crystal; symmetry; case; theory; result
Ti2WAl2; C2/m; at 5 GPa; r2SCAN+SOC; N(E) within ~0.2 eV of E_F 0.644 states/eV per atom
Mn₂CoInN; P4/mmm, No. 123; (001) in-plane biaxial strain of +2%; r²SCAN; "N(E) within ~0.2 eV of E_F 0.631 states/eV per atom; spin polarization near E_F -65.28 %; largest on-site spin moment 3.063 Bohr magnetons"
Co₂Sb₃; R-3c, No. 167; with the lattice vectors of Mo₂Sb₃; GGA-PBEsol; N(E) within ~0.2 eV of E_F 0.899 states/eV per atom
Y₂CoPt₃Si₄; P-4m2, No. 115; -; r2SCAN+rVV10; "N(E) within ~0.2 eV of E_F 0.386 states/eV per atom; spin polarization near E_F 7.19 %; largest on-site spin moment 1.139 Bohr magnetons"